DFT results

[AFQMC] TeOS (space group P21/m): cohesive energy per atom = 3.159 eV atom⁻¹
[DFT (LDA)] NiSbSe (space group Pmn2_1, orthorhombic), lattice fixed to that of CuSbSe: average DOS within approximately ±0.2 eV of the Fermi level = 0.622 states/eV per atom
[MACE-MPA-0 (machine-learned potential)] MgYAuGa (space group F-43m), +1% uniaxial strain along [110]: softest optical mode frequency at q = 0 (negative if unstable) = 75.64 cm^-1
[HSE06+D3] Br4RbSTa (space group C2, monoclinic) (remark: doubtful: it relaxed to a cell whose proportions differ from the given one's by over 8%): calculated minimum direct band gap = 3.391 eV
[PBEsol0] Ge7S3Se4 (space group R3m, rhombohedral) (remark: doubtful): calculated E_g = 0.9 eV
[HSE06+D3(BJ)] Al4In2S3Se3 (space group Cm, monoclinic): formation energy from the elements = -0.8 eV atom⁻¹
[PET-OMAD-S (machine-learned potential)] Ge5Se5SnTe (space group P3m1, trigonal), at 0.5 GPa (remark: without LO-TO splitting): top zone-centre optical mode = 193 cm^-1
[DFT (PBEsol)] Hg3I3Sb (space group Pm, monoclinic): average volume per atom = 38 Å3/atom
[DFT (r2SCAN)] AgCuSc2Se4 (space group Cm, monoclinic), at 6 GPa: average volume per atom = 20 Å3/atom
[TPSS] WNi3Ga2 (space group P4/mmm): formation energy from the elements = -0.3 eV atom⁻¹
[PET-MAD-S 1.6 (machine-learned potential)] CaLa2Ga (space group P4mm): softest optical mode frequency at q = 0 (negative if unstable) = 60.77 cm^-1
[DFT (PBEsol)] AlCuInLiTe4 (space group I-4, tetragonal), [110] axis strained by +3%, remaining dimensions unchanged (remark: doubtful): orientationally averaged electronic relative permittivity ε_r,∞ = 9.182, static refractive index n(0) averaged over directions = 3.030
[rVV10] Cd4MgTe5 (space group R3m, rhombohedral): CBM effective mass = 0.06 m₀
[DD-RSH-CAM+SOC] C3Ca2 (space group Pnnm, orthorhombic): calculated E_g = 2.7 eV
[SG4] AsGa3N2 (space group I-4m2, tetragonal): average DOS within approximately ±0.2 eV of the Fermi level = 0.108 states/eV per atom
[MACE-MPA-0 (machine-learned potential)] Sc2RuCo3 (space group R-3m) (remark: without LO-TO splitting): top zone-centre optical mode = 289 cm^-1
[DFT (PBEsol)] AlIn2PSb2 (space group I-4m2, tetragonal) (remark: without LO-TO splitting): top zone-centre optical mode = 326 cm^-1
[DFT (PBEsol)] GaInScY (space group P4mm, tetragonal), lattice fixed to that of LaYInGa: electron-phonon resistivity at 300 K = 55 uOhm cm
[rev-vdW-DF2] LaNiSi (space group I4_1md, tetragonal): average DOS within approximately ±0.2 eV of the Fermi level = 0.760 states/eV per atom
[hybrid DFT (HSE06)] GaHf3Rh6Zn2 (space group Immm, orthorhombic), at 5 GPa: average DOS within approximately ±0.4 eV of the Fermi level = 0.324 states/eV per atom
[HSEsol] Cl8CuPdSr2 (space group Fmmm, orthorhombic) (remark: not the ground state): calculated E_g = 2.2 eV
[DFT (r2SCAN)] O6Sc2SnSr (space group R3, rhombohedral), lattice fixed to that of Sc2CaSnO6: calculated E_g = 4.1 eV
[MVS] HfTi2Fe6Sn3 (space group Immm): calculated E_g = 0.0 eV
[hybrid DFT (HSE06)] Al2GaIn5O12 (space group P1, triclinic), under biaxial strain of +3% in the (100) plane: calculated minimum direct band gap = 3.388 eV
[PBEsol+DMFT] Co2Cu2NiPt (space group P4/mmm, tetragonal): largest lasting magnetic moment of any d shell in the paramagnetic regime = 1.481 μB, largest instantaneous d-electron local moment = 1.824 μB, quasiparticle mass renormalization = 4.590
[optPBE-vdW] O5Ta2 (space group Cmmm, orthorhombic): softest optical mode frequency at q = 0 (negative if unstable) = -25.72 cm^-1
[hybrid DFT (HSE06)] Fr2K6SeTe3 (space group Fmm2, orthorhombic): calculated minimum direct band gap = 2.573 eV
[DFT (r2SCAN)] In2MgS3Se (space group P1, triclinic), uniaxially strained by +1.2% along [100]: cell parameter a = 5.759 Å, cell parameter along the b axis = 5.713 Å, cell length c = 6.884 Å, ρ_calc = 3.846 g/cm^3, avg. NN distance r_NN = 2.483 Å, d_min(S–first shell) = 2.459 Å
[PBEsol+D3] S4TeZn5 (space group I-4m2, tetragonal): average volume per atom = 21 Å3/atom
[DFT (r2SCAN)] TaIr2B4 (space group Immm), on the lattice of TaCo2B4 (remark: without LO-TO splitting): top zone-centre optical mode = 965 cm^-1
[hybrid DFT (HSE06)] Cs2I4Pb (space group C2/m, monoclinic): avg. NN distance at the Cs site (12 neighbors) = 4.287 Å
[hybrid DFT (HSE06)] chalcostibite CuSbS2 (space group Pnma), +3.6% uniaxial strain along [100]: maximum first-shell bond length around sulfur = 2.434 Å, avg. transverse strain ε_T = -0.618 %